DFT results

[LDA] trigonal cobalt metaphosphate (CoP2O6) (P-31m, #162), at the lattice parameters of CoAs2O6: magnetic moment = 0.33 μB/atom
[HSE06] tetragonal K2CaCdBi2 intermetallic (P-4m2, #115), at the lattice parameters of K2CaCdSb2: calculated band gap = 0.77 eV